Calculated properties

We ran r²SCAN on NiAs-type PtSb and found that its ω$_{p}$ (E ∥ a) is 6.5 eV and its plasma energy along the c axis is 6.5 eV.

We ran r²SCAN on ScO in Pmmn and found that its ω$_{p}$ (E ∥ a) is 2.8 eV, its plasma frequency along the b axis is 1.5 eV and its plasma energy along the c axis is 2.4 eV.

When Y$_{4}$Rh$_{7}$Sn$_{6}$ in Im-3m is calculated with r²SCAN, the free-carrier plasma frequency is 2.9 eV, the rms Fermi velocity is 0.34 ×10⁶ m/s, the ħω_ln is 14 meV, the Allen–Dynes root-mean-square phonon frequency ω$_{2}$ is 16 meV, the EPC constant λ × second moment of the phonon energy ⟨ω²⟩ is 86 meV² and the phonon energy at 50% of the integrated e-ph coupling strength λ is 14 meV.

When Y$_{2}$MgCu$_{2}$ in P4/mbm is calculated with r²SCAN, the free-carrier plasma frequency is 4.1 eV, the rms Fermi velocity is 0.35 ×10⁶ m/s, the ħω_ln is 10 meV, the Allen–Dynes root-mean-square phonon frequency ω$_{2}$ is 13 meV, the EPC constant λ × second moment of the phonon energy ⟨ω²⟩ is 130 meV² and the phonon energy at 50% of the integrated e-ph coupling strength λ is 11 meV.